Simulation summary

Calculations on YSc2Ga2N5 (R-3m, #166) with PBEsol yield a calculated band gap of 0.89 eV.